Simulation summary

We ran DFT-r2SCAN on substitutional carbon on the zinc site in ilmenite-type zinc metastannate (1 in 8) and found that its energy of substitution is 5.57 eV.
When Zr substituting for Ti (site 2 of 2) in Ti3NTe [Cmcm] (1 in 18) is calculated with PET-MAD-S 1.6 (machine-learned potential), the energy of substitution is -0.06 eV.
We ran DFT-r2SCAN on substitutional sulfur on the tin site in antiperovskite Sr3SnO (1 in 8) (remark: doubtful) and found that its energy of substitution is 0.13 eV.
We ran r2SCAN+D3(BJ)-ATM on S substituting for Br in Fr2LaAgBr6 [Fm-3m] (1 in 18) and found that its energy of substitution is 2.58 eV.
We ran DFT-PBEsol on substitutional lead on the germanium site in β-molybdenum digermanide (1 in 18) and found that its energy of substitution is 2.17 eV.
We ran AM05 on substitutional germanium on the silicon site (site 2 of 2) in SiO2 (silica) [Cc, no. 9] (1 in 16) (remark: doubtful: it includes the strain energy of another functional's geometry) and found that its energy of substitution is 4.05 eV.
We ran SevenNet-0 (machine-learned potential) on Si substituting for Al (site 2 of 4) in Mo3Al8 [C2/m] (1 in 24) and found that its energy of substitution is -0.18 eV.
We ran DFT-HSE06 on substitutional iron on the cobalt site in CoSi4 [P3121, no. 152] (1 in 6) and found that its energy of substitution is 0.70 eV.